DFT results

Task: estimate the optB88-vdW//rev-vdW-DF2 result for the reaction cyclo[CH(O)CHCHCHCH]* → (Cp)* + O* on Mo(110) (remark: the same calculation in rev-vdW-DF2 missed its lab check).
Answer: forward barrier E_a,fwd, referenced to the adsorbed reactant 0.20 eV